Q: What does PBE give for MgAlB₄ in No. 191?
A: The atomic volume is 9.0 Å^3/atom.